Simulation summary

## ZrTa<sub>3</sub>Si<sub>2</sub> in No. 26, ε<sub>biax</sub> = -1.5% in the (001) plane
PBEsol results
density of states within about 0.4 eV of the Fermi level: 0.568 states/eV per atom
energy relative to the unstrained cell: 8.501 meV/atom
mean in-plane stress, positive in tension: -5.509 GPa

## HfTi<sub>6</sub>C<sub>2</sub>N<sub>5</sub> in No. 160, ε<sub>biax</sub> = -1.2% in the (0001) plane
PBEsol results
density of states within about 0.4 eV of the Fermi level: 0.322 states/eV per atom
energy relative to the unstrained cell: 5.140 meV/atom
mean in-plane stress, positive in tension: -6.960 GPa

## AlB<sub>5</sub>P<sub>6</sub> in No. 189, P = 2 GPa
GFN1-xTB (tight binding) results
density of states within about 0.4 eV of the Fermi level: 0.080 states/eV per atom

## TaNb<sub>2</sub>N<sub>3</sub> in No. 31, ε<sub>biax</sub> = +0.8% in the (001) plane
PBE results
density of states within about 0.4 eV of the Fermi level: 0.101 states/eV per atom
energy relative to the unstrained cell: 3.034 meV/atom
mean in-plane stress, positive in tension: 5.621 GPa